According to PBEsol ΔSCF on r2SCAN+rVV10 geometries, an I atom (bonded to Hf; one of 4 alike) of intact adsorbed HfI4 on OSiMe3- and OH-terminated amorphous SiO₂ (2.1 and 2.1 per nm², respectively) (coverage 0.69 per nm²) (remark: not checked against measurements; one small patch, and a learned potential made the glass; the surface is metastable, as it has a lower form) has an I 3d5/2 binding energy minus that of I bonded to Hf in gaseous HfI₄ of -2.49 eV.